{"compound": "CaMg3Zn8", "space_group": "P3m1", "method": "r2SCAN meta-GGA", "average Bader volume per Ca atom [Å^3]": 13.3, "average Bader volume per Mg atom [Å^3]": 7.1, "average Bader volume per Zn atom [Å^3]": 21.0}